- Mg₆GaSn₂ [Immm]: r²SCAN mean Bader charge (Mg) 1.49 e, mean Bader charge (Ga) -3.16 e, mean Bader charge (Sn) -2.88 e